Simulation summary

1. NpS$_2$ (#129), (001) facet, 22.4 Å slab: DFT (PBEsol) electronic density of states near the Fermi level (within about 0.2 eV) 1.890 states/eV per atom, spin polarization near the Fermi level 84.67 %, maximum local spin moment 3.550 Bohr magnetons
2. Y$_2$NO (#166): r2SCAN+D3(BJ) electronic density of states near the Fermi level (within about 0.2 eV) 0.243 states/eV per atom, average electron speed at the Fermi level 7.927 10⁵ m/s